compound & symmetry & system & functional & calculated band-gap energy [eV] \\
\hline
magnesium orthostannate & Pbam & with the lattice vectors of Cd$_2$SnO$_4$ & HSE & 3.61 \\
GaAl2As3 & P3m1 & -1% biaxial strain in the (10-10) plane & HLE16 & 1.51 \\